Compound	Symmetry	System	Functional	Remark	Result
anti-CdI2-type Ti2O	-	-	PBEsol+DMFT	-	highest long-lived on-site d-electron moment in the paramagnetic (PM) phase 0.082 μB; max. instantaneous d moment 1.575 μB; mass enhancement factor 1.222
WZrTi2N4	Pmm2	-	PBEsol+DMFT	-	highest long-lived on-site d-electron moment in the paramagnetic (PM) phase 0.234 μB; max. instantaneous d moment 1.474 μB; mass enhancement factor 1.206
Cu3Au-type Ni3Sn	-	-	PBEsol+DMFT	-	highest long-lived on-site d-electron moment in the paramagnetic (PM) phase 0.086 μB; max. instantaneous d moment 0.985 μB; mass enhancement factor 1.596
NiSi	I4_1/amd	-	PBEsol+DMFT	-	highest long-lived on-site d-electron moment in the paramagnetic (PM) phase 0.039 μB; max. instantaneous d moment 0.969 μB; mass enhancement factor 1.150
YTiGe	P4/nmm	-	PBEsol+DMFT	-	highest long-lived on-site d-electron moment in the paramagnetic (PM) phase 0.335 μB; max. instantaneous d moment 1.664 μB; mass enhancement factor 1.242
In4Co4BiSb3	P-43m	+2% uniaxial strain along [110]	PBEsol+DMFT	-	highest long-lived on-site d-electron moment in the paramagnetic (PM) phase 0.182 μB; max. instantaneous d moment 1.357 μB; mass enhancement factor 1.312
V2Ni3Pd	Pmm2	-	PBEsol+DMFT	-	highest long-lived on-site d-electron moment in the paramagnetic (PM) phase 0.307 μB; max. instantaneous d moment 1.950 μB; mass enhancement factor 1.430
Ti2W5	R-3m	-	PBEsol+DMFT	-	highest long-lived on-site d-electron moment in the paramagnetic (PM) phase 0.122 μB; max. instantaneous d moment 1.593 μB; mass enhancement factor 1.058
VRhGe	F-43m	-	PBEsol+DMFT	-	highest long-lived on-site d-electron moment in the paramagnetic (PM) phase 0.047 μB; max. instantaneous d moment 1.876 μB
Be3Mn3Se4Te2	P3m1	-	PBEsol+DMFT	not the ground state	highest long-lived on-site d-electron moment in the paramagnetic (PM) phase 4.789 μB; max. instantaneous d moment 4.811 μB
ordered Mo0.5W1.5Nb	P4/mmm	-	PBEsol+DMFT	-	highest long-lived on-site d-electron moment in the paramagnetic (PM) phase 0.037 μB; max. instantaneous d moment 1.719 μB; mass enhancement factor 1.032
AlRh	I4_1/amd	cell parameters taken from AlCu	PBEsol+DMFT	-	highest long-lived on-site d-electron moment in the paramagnetic (PM) phase 0.077 μB; max. instantaneous d moment 1.147 μB; mass enhancement factor 1.117